Relaxed structures from a DFT study of SiH2CH3 adsorbed on Si-terminated Mo3Si(110) precovered with 3.7 N(CH3)2 per nm²

They can include metastable forms and reference structures, such as a clean host or a free molecule. Learned potentials proposed many of the starting structures, and made any amorphous part.

A slab (C11H35Mo48N5Si25), relaxed in rev-vdW-DF2 with the first 32 atoms held:
124
Lattice="11.9807 0 0 -3.9936 11.2955 0 0 0 25" pbc="T T F"
Si 5.99 0 6
Si 9.984 1.412 6
Si 1.997 2.824 6
Si 5.99 4.236 6
Si -1.997 5.648 6
Si 1.997 7.06 6
Si 5.99 8.472 6
Si -1.997 9.884 6
Mo 0.499 0.706 6.865
Mo 3.494 0.706 6.865
Mo -0.499 3.53 6.865
Mo 8.486 3.53 6.865
Mo 4.493 6.354 6.865
Mo 7.488 6.354 6.865
Mo 0.499 9.178 6.865
Mo 3.494 9.178 6.865
Mo 7.987 0.706 7.729
Mo 5.99 2.118 7.729
Mo 3.994 3.53 7.729
Mo 1.997 4.942 7.729
Mo 0 6.354 7.729
Mo -1.997 7.766 7.729
Mo 7.987 9.178 7.729
Mo 5.99 10.589 7.729
Mo 1.498 2.118 8.594
Mo 10.483 2.118 8.594
Mo 6.489 4.942 8.594
Mo 9.485 4.942 8.594
Mo 2.496 7.766 8.594
Mo 5.491 7.766 8.594
Mo -1.498 10.589 8.594
Mo 1.498 10.589 8.594
Si 11.968 0.008 9.431
Si 3.997 1.398 9.427
Si 7.998 2.824 9.445
Si 4 5.64 9.444
Si 7.976 7.065 9.443
Si -0.008 8.483 9.42
Si 4 9.885 9.416
Si -0.001 4.238 9.46
Mo 9.432 0.642 10.347
Mo 6.593 0.764 10.307
Mo 5.453 3.44 10.321
Mo 2.514 3.584 10.327
Mo 1.462 6.293 10.323
Mo -1.434 6.421 10.32
Mo -2.578 9.132 10.331
Mo 6.516 9.261 10.334
Mo 9.982 3.545 11.132
Mo 7.992 4.948 11.145
Mo 3.988 7.769 11.121
Mo 1.994 9.168 11.126
Mo -0.016 10.593 11.12
Mo 1.988 0.711 11.157
Mo 0.009 2.125 11.172
Mo 5.983 6.33 11.162
Mo 4.388 2.011 11.992
Mo 3.497 4.962 12.043
Mo 8.46 7.682 12.038
Mo -0.399 7.894 11.984
Mo 7.544 2.263 12.144
Mo 0.485 4.899 12.111
Mo 4.362 10.43 12.206
Mo 7.591 10.716 12.186
Si 6.013 0.079 12.631
Si 9.895 1.397 12.706
Si 5.889 4.195 12.729
Si -1.963 5.721 12.723
Si 6.067 8.464 12.702
Si 2.013 7.041 12.833
Si -1.979 9.865 12.831
Si 1.987 2.871 12.887
H 4.209 10.516 13.985
H 7.703 10.536 13.964
N 6.709 3.334 14.148
N -0.869 5.271 14.133
Si 5.969 10.607 14.092
H 10.599 3.227 14.323
H 8.347 4.654 14.311
H 4.077 5.973 14.494
H -0.493 7.326 14.54
N 2.496 7.366 14.506
H 0.282 10.914 14.45
H 1.032 0.613 14.566
H 4.983 2.151 14.551
N 1.91 2.517 14.631
N -1.503 9.808 14.552
H 1.105 8.896 14.708
C -1.033 4.064 14.941
C 7.688 4.066 14.96
H 8.964 8.422 15.018
C 5.863 2.562 15.071
H 3.206 4.095 15.095
C -0.52 6.356 15.061
C 3.714 6.84 15.074
H 4.535 7.592 15.058
C 1.054 1.501 15.21
C 1.991 8.509 15.222
C -0.504 10.658 15.176
H 0.005 1.829 15.341
H 2.735 9.333 15.27
H -0.065 3.81 15.385
H 6.436 1.717 15.491
H 8.288 3.348 15.541
H 0.473 6.171 15.5
C -2.395 9.187 15.514
H 3.08 0.312 15.556
C 2.52 3.403 15.602
H 7.179 4.754 15.664
H 10.231 4.235 15.764
H 5.513 3.208 15.898
H -1.277 6.417 15.866
H -3.075 9.921 15.992
H -0.041 10.132 16.03
C 5.957 10.59 15.971
H 3.56 6.521 16.125
H 1.427 1.209 16.207
H 1.779 4.014 16.158
H 1.713 8.244 16.263
H -1.814 8.702 16.319
H 6.182 9.579 16.342
H 4.963 10.883 16.339
H 3.095 2.825 16.352
H 6.709 11.284 16.371

A slab (C11H35Mo48N5Si25), relaxed in rev-vdW-DF2 with the first 32 atoms held:
124
Lattice="11.9807 0 0 -3.9936 11.2955 0 0 0 25" pbc="T T F"
Si 5.99 0 6
Si 9.984 1.412 6
Si 1.997 2.824 6
Si 5.99 4.236 6
Si -1.997 5.648 6
Si 1.997 7.06 6
Si 5.99 8.472 6
Si -1.997 9.884 6
Mo 0.499 0.706 6.865
Mo 3.494 0.706 6.865
Mo -0.499 3.53 6.865
Mo 8.486 3.53 6.865
Mo 4.493 6.354 6.865
Mo 7.488 6.354 6.865
Mo 0.499 9.178 6.865
Mo 3.494 9.178 6.865
Mo 7.987 0.706 7.729
Mo 5.99 2.118 7.729
Mo 3.994 3.53 7.729
Mo 1.997 4.942 7.729
Mo 0 6.354 7.729
Mo -1.997 7.766 7.729
Mo 7.987 9.178 7.729
Mo 5.99 10.589 7.729
Mo 1.498 2.118 8.594
Mo 10.483 2.118 8.594
Mo 6.489 4.942 8.594
Mo 9.485 4.942 8.594
Mo 2.496 7.766 8.594
Mo 5.491 7.766 8.594
Mo -1.498 10.589 8.594
Mo 1.498 10.589 8.594
Si 11.966 0.002 9.433
Si 3.997 1.399 9.424
Si 7.996 2.825 9.443
Si 3.999 5.639 9.447
Si 7.972 7.064 9.444
Si -0.007 8.481 9.421
Si 3.998 9.878 9.42
Si 0 4.239 9.457
Mo 9.433 0.637 10.331
Mo 6.598 0.764 10.307
Mo 5.453 3.441 10.32
Mo 2.513 3.584 10.329
Mo 1.462 6.295 10.327
Mo -1.433 6.42 10.32
Mo -2.577 9.129 10.325
Mo 6.515 9.259 10.354
Mo 9.982 3.54 11.124
Mo 7.993 4.945 11.142
Mo 3.982 7.764 11.122
Mo 1.992 9.166 11.13
Mo -0.013 10.596 11.11
Mo 1.984 0.71 11.156
Mo 0.008 2.124 11.175
Mo 5.981 6.32 11.164
Mo 4.388 2.011 11.988
Mo 8.469 7.677 12.033
Mo -0.399 7.892 11.987
Mo 7.552 2.262 12.149
Mo 0.485 4.895 12.111
Mo 3.491 4.958 12.05
Mo 4.366 10.45 12.2
Mo 7.585 10.735 12.204
Si 6.012 0.079 12.629
Si 9.886 1.38 12.686
Si 5.888 4.187 12.731
Si -1.965 5.707 12.719
Si 6.048 8.416 12.715
Si 2.003 7.044 12.848
Si -1.982 9.864 12.81
Si 1.981 2.864 12.898
H 4.233 10.522 13.991
H 7.713 10.508 13.972
N -0.875 5.242 14.126
Si 5.972 10.373 14.102
N 6.72 3.342 14.151
H 10.637 3.182 14.297
H 8.343 4.681 14.312
H 0.823 0.732 14.541
H 4.085 5.98 14.475
N 2.474 7.339 14.532
N -1.425 9.838 14.502
H 0.528 10.659 14.507
H 5.014 2.136 14.557
N 1.914 2.517 14.65
H -0.52 7.291 14.55
H 3.266 0.537 14.873
C -1.014 4.022 14.921
H 0.992 8.767 14.871
C 7.686 4.091 14.962
C -0.44 10.779 15.021
C 5.886 2.56 15.078
H 3.208 4.106 15.092
C -0.542 6.32 15.067
C 3.711 6.829 15.075
H 4.519 7.595 15.065
H -2.882 8.432 15.064
C 1.097 1.499 15.276
C 1.957 8.456 15.285
H 2.638 9.335 15.252
H -0.038 3.786 15.355
H 6.473 1.725 15.499
H 0.45 6.141 15.511
C -2.258 9.221 15.519
C 2.545 3.4 15.609
H 8.29 3.384 15.552
H 0.161 1.901 15.711
H 10.25 4.17 15.748
H 7.167 4.779 15.657
H 5.527 3.202 15.903
H -1.304 6.368 15.867
H -2.935 9.951 16.006
C 5.958 10.476 15.977
H 1.646 1.015 16.105
H 3.576 6.487 16.121
H -0.278 10.597 16.097
H 1.809 3.992 16.192
H 10.033 0.232 16.294
H 3.145 2.82 16.338
H 1.809 8.182 16.35
H -1.637 8.763 16.309
H 6.805 9.919 16.403
H 5.019 10.061 16.37

A slab (C11H35Mo48N5Si25), relaxed in rev-vdW-DF2 with the first 32 atoms held:
124
Lattice="11.9807 0 0 -3.9936 11.2955 0 0 0 25" pbc="T T F"
Si 5.99 0 6
Si 9.984 1.412 6
Si 1.997 2.824 6
Si 5.99 4.236 6
Si -1.997 5.648 6
Si 1.997 7.06 6
Si 5.99 8.472 6
Si -1.997 9.884 6
Mo 0.499 0.706 6.865
Mo 3.494 0.706 6.865
Mo -0.499 3.53 6.865
Mo 8.486 3.53 6.865
Mo 4.493 6.354 6.865
Mo 7.488 6.354 6.865
Mo 0.499 9.178 6.865
Mo 3.494 9.178 6.865
Mo 7.987 0.706 7.729
Mo 5.99 2.118 7.729
Mo 3.994 3.53 7.729
Mo 1.997 4.942 7.729
Mo 0 6.354 7.729
Mo -1.997 7.766 7.729
Mo 7.987 9.178 7.729
Mo 5.99 10.589 7.729
Mo 1.498 2.118 8.594
Mo 10.483 2.118 8.594
Mo 6.489 4.942 8.594
Mo 9.485 4.942 8.594
Mo 2.496 7.766 8.594
Mo 5.491 7.766 8.594
Mo -1.498 10.589 8.594
Mo 1.498 10.589 8.594
Si 11.975 0.003 9.449
Si 4.005 1.407 9.447
Si 8.006 2.822 9.434
Si -0.001 4.233 9.442
Si 3.983 5.637 9.426
Si 7.971 7.056 9.426
Si -0.002 8.494 9.438
Si 3.997 9.87 9.433
Mo 9.452 0.627 10.35
Mo 6.598 0.77 10.308
Mo 5.47 3.444 10.337
Mo 2.531 3.583 10.332
Mo 1.433 6.307 10.34
Mo -1.438 6.454 10.281
Mo -2.573 9.128 10.327
Mo 6.519 9.268 10.35
Mo 10 3.539 11.11
Mo 7.98 4.925 11.146
Mo 5.961 6.283 11.112
Mo 3.943 7.724 11.136
Mo 0.011 10.607 11.12
Mo 2.009 0.737 11.177
Mo -0.001 2.112 11.184
Mo 1.981 9.158 11.165
Mo 0.468 4.893 12.046
Mo 3.521 4.979 12.015
Mo 8.393 7.608 11.967
Mo 4.48 2.085 12.075
Mo 7.593 2.302 12.104
Mo -0.419 7.878 12.101
Mo 4.401 10.437 12.172
Mo 7.568 10.731 12.267
Si 6.054 0.109 12.646
Si -1.913 5.753 12.635
Si 6.006 8.333 12.644
Si -2.016 9.881 12.697
Si 9.914 1.385 12.781
Si 2.032 2.85 12.86
Si 5.965 4.21 12.886
Si 1.959 7.013 12.896
H 4.417 10.441 13.998
H 7.9 10.358 13.963
Si 6.064 10.104 14.117
N 8.916 2.12 14.176
H 10.33 3.709 14.164
N -1.229 9.164 14.175
H 0.005 10.889 14.315
H 7.563 6.086 14.424
H 1.508 0.493 14.508
H 4.168 7.883 14.543
N 1.894 2.55 14.603
N 6.089 4.603 14.613
H 9.101 7.911 14.606
N 2.206 7.157 14.653
C 9.566 3.276 14.821
H 7.559 0.617 14.862
C -0.214 9.974 14.882
H 0.729 9.421 14.995
H 4.685 3.127 15.148
H 8.821 4.05 15.063
H 2.269 4.56 15.063
C 6.808 5.74 15.145
H 0.325 6.342 15.131
C -2.087 8.46 15.137
C 1.38 1.338 15.194
C 8.125 1.471 15.24
C 3.349 7.79 15.268
H 0.294 1.417 15.426
H 6.138 6.597 15.369
C 1.826 3.667 15.524
H 7.407 2.212 15.627
C 5.23 3.972 15.596
C 1.176 6.837 15.623
H 3.106 8.809 15.646
H -1.506 7.731 15.723
H 10.059 2.951 15.757
H 0.777 3.902 15.802
H -2.559 9.18 15.835
H -0.587 10.267 15.879
H 4.485 4.684 16.002
C 6.173 10.042 15.993
H 1.909 1.117 16.142
H 8.771 1.152 16.079
H 7.323 5.467 16.089
H 3.71 7.195 16.131
H 0.803 7.742 16.14
H 6.894 9.258 16.27
H 1.572 6.167 16.409
H 5.201 9.811 16.449
H 6.541 10.999 16.392
H 2.372 3.435 16.458
H 5.823 3.596 16.454

A slab (C11H35Mo48N5Si25), relaxed in rev-vdW-DF2 with the first 32 atoms held:
124
Lattice="11.9807 0 0 -3.9936 11.2955 0 0 0 25" pbc="T T F"
Si 5.99 0 6
Si 9.984 1.412 6
Si 1.997 2.824 6
Si 5.99 4.236 6
Si -1.997 5.648 6
Si 1.997 7.06 6
Si 5.99 8.472 6
Si -1.997 9.884 6
Mo 0.499 0.706 6.865
Mo 3.494 0.706 6.865
Mo -0.499 3.53 6.865
Mo 8.486 3.53 6.865
Mo 4.493 6.354 6.865
Mo 7.488 6.354 6.865
Mo 0.499 9.178 6.865
Mo 3.494 9.178 6.865
Mo 7.987 0.706 7.729
Mo 5.99 2.118 7.729
Mo 3.994 3.53 7.729
Mo 1.997 4.942 7.729
Mo 0 6.354 7.729
Mo -1.997 7.766 7.729
Mo 7.987 9.178 7.729
Mo 5.99 10.589 7.729
Mo 1.498 2.118 8.594
Mo 10.483 2.118 8.594
Mo 6.489 4.942 8.594
Mo 9.485 4.942 8.594
Mo 2.496 7.766 8.594
Mo 5.491 7.766 8.594
Mo -1.498 10.589 8.594
Mo 1.498 10.589 8.594
Si 11.971 0.002 9.439
Si 3.978 1.415 9.411
Si -0.001 4.253 9.447
Si 4.003 5.656 9.443
Si 7.986 7.053 9.44
Si 0 8.464 9.419
Si 4.001 9.875 9.431
Si 7.983 2.819 9.464
Mo 9.43 0.646 10.331
Mo 6.523 0.763 10.319
Mo 5.441 3.454 10.32
Mo 2.526 3.635 10.304
Mo -1.456 6.43 10.339
Mo -2.583 9.114 10.302
Mo 6.553 9.237 10.344
Mo 1.474 6.269 10.364
Mo 1.982 0.724 11.126
Mo -0.004 2.148 11.128
Mo 6.002 6.364 11.142
Mo 1.997 9.19 11.117
Mo -0.012 10.583 11.104
Mo 9.973 3.526 11.164
Mo 7.988 4.936 11.153
Mo 4.013 7.773 11.156
Mo 4.391 1.972 11.973
Mo -0.445 7.942 11.996
Mo 4.393 10.498 12.021
Mo 0.396 4.85 12.142
Mo 8.408 7.639 12.139
Mo 7.548 10.746 12.08
Mo 7.516 2.09 12.153
Mo 3.659 5.041 12.168
Si -2.069 9.834 12.646
Si 2.074 2.934 12.661
Si 6.001 4.173 12.691
Si -2.008 5.704 12.736
Si 1.921 7.079 12.738
Si 9.955 1.396 12.756
Si 6.039 8.55 12.782
Si 1.968 11.275 12.842
H 4.079 5.045 13.979
N 6.684 3.246 14.136
N 7.217 7.931 14.136
N 10.764 0.596 14.224
N -0.872 5.364 14.164
H 6.455 5.964 14.232
H 0.561 1.744 14.312
H 8.511 4.26 14.312
H 10.669 3.324 14.387
H 3.657 0.39 14.506
H 4.79 2.353 14.501
Si 3.123 6.264 14.529
H -0.582 7.457 14.47
N 1.574 10.797 14.505
H 3.295 9.601 14.676
H 7.97 9.832 14.672
H 5.022 10.779 14.678
C 7.83 3.67 14.936
C 6.921 6.709 14.886
C -0.075 1.14 14.971
C 5.703 2.644 15.047
C -0.993 4.171 15.004
C -0.636 6.517 15.046
H 4.142 7.258 15.001
C 7.823 8.844 15.115
C 0.276 10.996 15.107
C 9.791 0.065 15.194
C 2.389 9.863 15.245
H -0.287 10.039 15.18
H 8.364 2.78 15.31
H 7.864 6.305 15.284
H 0.538 0.318 15.381
H 8.81 8.453 15.42
H 1.841 8.914 15.43
H 6.123 1.742 15.52
H -0.019 3.937 15.457
H 0.307 6.402 15.597
H 9.297 0.891 15.742
H 6.242 6.92 15.732
H -0.414 1.756 15.822
H 5.412 3.374 15.828
H 7.513 4.269 15.811
H 10.259 4.326 15.823
H 1.922 4.469 15.816
H -1.467 6.614 15.772
H 6.291 10.716 15.933
H 7.188 8.916 16.017
H 4.36 0.113 16.134
C 2.556 5.327 16.074
H 2.695 10.271 16.232
H 3.463 4.941 16.568
H 2.03 5.968 16.797

A slab (C11H35Mo48N5Si25), relaxed in rev-vdW-DF2 with the first 32 atoms held:
124
Lattice="11.9807 0 0 -3.9936 11.2955 0 0 0 25" pbc="T T F"
Si 5.99 0 6
Si 9.984 1.412 6
Si 1.997 2.824 6
Si 5.99 4.236 6
Si -1.997 5.648 6
Si 1.997 7.06 6
Si 5.99 8.472 6
Si -1.997 9.884 6
Mo 0.499 0.706 6.865
Mo 3.494 0.706 6.865
Mo -0.499 3.53 6.865
Mo 8.486 3.53 6.865
Mo 4.493 6.354 6.865
Mo 7.488 6.354 6.865
Mo 0.499 9.178 6.865
Mo 3.494 9.178 6.865
Mo 7.987 0.706 7.729
Mo 5.99 2.118 7.729
Mo 3.994 3.53 7.729
Mo 1.997 4.942 7.729
Mo 0 6.354 7.729
Mo -1.997 7.766 7.729
Mo 7.987 9.178 7.729
Mo 5.99 10.589 7.729
Mo 1.498 2.118 8.594
Mo 10.483 2.118 8.594
Mo 6.489 4.942 8.594
Mo 9.485 4.942 8.594
Mo 2.496 7.766 8.594
Mo 5.491 7.766 8.594
Mo -1.498 10.589 8.594
Mo 1.498 10.589 8.594
Si -0.005 0.026 9.434
Si 4.003 1.401 9.446
Si 8.002 2.826 9.432
Si -0.007 4.232 9.437
Si 4.01 5.642 9.441
Si -0.004 8.476 9.433
Si 3.99 9.885 9.418
Si 7.974 7.064 9.45
Mo 9.412 0.645 10.343
Mo 6.563 0.761 10.313
Mo 5.483 3.442 10.342
Mo 2.542 3.588 10.319
Mo 1.455 6.296 10.316
Mo -1.469 6.413 10.321
Mo -2.555 9.13 10.33
Mo 6.514 9.283 10.303
Mo 0.032 2.131 11.134
Mo 9.983 3.55 11.148
Mo 5.998 6.344 11.145
Mo 3.984 7.757 11.139
Mo 2.001 9.163 11.135
Mo -0.029 10.575 11.144
Mo 2 0.712 11.151
Mo 7.994 4.951 11.176
Mo 4.437 2.067 12.04
Mo 0.464 4.899 12.007
Mo 3.529 4.991 12.014
Mo -0.464 7.812 11.999
Mo 7.568 10.643 12.045
Mo 8.474 7.737 12.054
Mo 7.571 2.244 12.179
Mo 4.372 10.422 12.213
Si 5.975 0.075 12.656
Si 10.046 1.36 12.683
Si 6.057 8.523 12.666
Si 2.026 2.878 12.837
Si -1.949 5.678 12.848
Si 5.968 4.231 12.851
Si 1.952 6.997 12.851
Si -1.986 9.837 12.861
H 7.455 2.314 13.981
H 4.544 10.313 13.989
Si 8.208 0.754 14.1
H 0.724 0.852 14.491
H 9.566 3.362 14.532
H 6.674 6.549 14.453
N 2.218 7.434 14.541
H -0.061 11.253 14.488
N 1.649 2.735 14.555
N 5.819 4.632 14.574
N -1.821 5.37 14.586
H 0.545 8.698 14.621
N -1.807 10.088 14.607
H 3.981 6.308 14.723
H -0.362 2.164 14.984
H 4.876 2.807 15.041
H -1.169 7.33 14.964
C 0.675 1.789 15.062
H 2.725 4.469 15.05
H 4.171 8.035 15.129
C 1.502 8.534 15.139
H 8.558 8.818 15.076
H 2.075 9.487 15.073
C 6.491 5.758 15.194
C 3.478 7.165 15.194
C -0.803 10.93 15.23
C 9.804 4.144 15.264
C 5.473 3.596 15.529
C 1.958 3.812 15.482
C -1.388 6.402 15.508
H 7.466 5.473 15.632
C -2.753 9.541 15.566
H 2.754 0.541 15.685
H 1.073 4.439 15.707
H -1.343 3.798 15.903
H 8.926 4.279 15.928
C 8.156 0.701 15.975
H 6.374 3.121 15.97
H 5.873 6.175 16.01
H -3.381 10.333 16.02
H -0.282 10.375 16.035
H 0.875 1.571 16.128
H -0.475 6.093 16.053
H 1.296 8.334 16.208
H 7.142 0.442 16.318
H -2.175 6.615 16.259
H 3.32 6.939 16.267
H 4.859 11.227 16.34
H 8.433 1.674 16.402
H 2.338 3.401 16.436
H 4.879 4.021 16.358
H -2.219 9.032 16.39

A slab (C10H30Mo48N5Si24), relaxed in rev-vdW-DF2 with the first 32 atoms held:
117
Lattice="11.9807 0 0 -3.9936 11.2955 0 0 0 25" pbc="T T F"
Si 5.99 0 6
Si 9.984 1.412 6
Si 1.997 2.824 6
Si 5.99 4.236 6
Si -1.997 5.648 6
Si 1.997 7.06 6
Si 5.99 8.472 6
Si -1.997 9.884 6
Mo 0.499 0.706 6.865
Mo 3.494 0.706 6.865
Mo -0.499 3.53 6.865
Mo 8.486 3.53 6.865
Mo 4.493 6.354 6.865
Mo 7.488 6.354 6.865
Mo 0.499 9.178 6.865
Mo 3.494 9.178 6.865
Mo 7.987 0.706 7.729
Mo 5.99 2.118 7.729
Mo 3.994 3.53 7.729
Mo 1.997 4.942 7.729
Mo 0 6.354 7.729
Mo -1.997 7.766 7.729
Mo 7.987 9.178 7.729
Mo 5.99 10.589 7.729
Mo 1.498 2.118 8.594
Mo 10.483 2.118 8.594
Mo 6.489 4.942 8.594
Mo 9.485 4.942 8.594
Mo 2.496 7.766 8.594
Mo 5.491 7.766 8.594
Mo -1.498 10.589 8.594
Mo 1.498 10.589 8.594
Si 0.006 0.016 9.434
Si 8.001 2.836 9.437
Si -0.008 4.226 9.439
Si 4.003 5.65 9.442
Si 7.979 7.061 9.45
Si -0.001 8.482 9.442
Si 3.981 9.867 9.434
Si 3.998 1.404 9.451
Mo 9.418 0.617 10.311
Mo 6.555 0.786 10.309
Mo 5.458 3.464 10.337
Mo 2.534 3.586 10.322
Mo 1.454 6.295 10.315
Mo -1.462 6.409 10.32
Mo -2.546 9.129 10.336
Mo 6.539 9.266 10.309
Mo 0.005 2.107 11.138
Mo 9.974 3.534 11.148
Mo 3.987 7.769 11.147
Mo 2.005 9.175 11.147
Mo 1.997 0.71 11.157
Mo 7.988 4.939 11.161
Mo 5.999 6.349 11.151
Mo -0.009 10.596 11.157
Mo 0.46 4.886 12.005
Mo 3.518 4.99 12.012
Mo 8.472 7.72 12.046
Mo -0.462 7.81 12.006
Mo 4.457 2.09 12.053
Mo 7.526 2.182 12.082
Mo 4.449 10.522 12.11
Mo 7.538 10.637 12.074
Si 6.041 0.07 12.674
Si 9.945 1.343 12.657
Si 6.041 8.527 12.678
Si 2.017 2.855 12.837
Si 5.962 4.232 12.843
Si -1.955 5.664 12.838
Si 1.942 6.991 12.85
Si -1.98 9.848 12.853
H 7.499 6.116 14.439
H 0.716 0.792 14.45
N 1.605 2.694 14.545
H 9.339 3.366 14.482
N 2.239 7.398 14.543
H -0.072 11.29 14.466
N 6.115 4.534 14.576
N -1.817 5.3 14.563
N -1.762 10.046 14.6
H 3.975 6.224 14.665
H 0.602 8.703 14.674
H -0.407 2.085 14.916
C 0.635 1.727 15.022
H -1.02 7.2 14.973
H 4.229 7.949 15.045
H 4.97 2.844 15.088
H 2.61 4.461 15.068
C 6.745 5.716 15.134
H 8.657 8.714 15.073
H 2.168 9.464 15.051
C 9.698 4.096 15.221
C 3.514 7.101 15.151
C 1.575 8.526 15.155
C -0.785 10.924 15.218
H 6.018 6.524 15.342
C 1.898 3.747 15.502
C -1.323 6.287 15.504
C 5.51 3.67 15.575
C -2.674 9.455 15.564
H 2.737 0.508 15.692
H 10.509 3.635 15.812
H 0.991 4.314 15.785
H 8.872 4.313 15.923
H -3.324 10.219 16.034
H -0.225 10.384 16.005
H 0.81 1.509 16.091
H 7.242 5.471 16.088
H -0.447 5.906 16.063
H 6.282 3.237 16.241
H 4.794 4.227 16.208
H -2.105 6.553 16.242
H 3.395 6.889 16.231
H 1.411 8.344 16.234
H 2.336 3.322 16.425
H -2.111 8.955 16.373
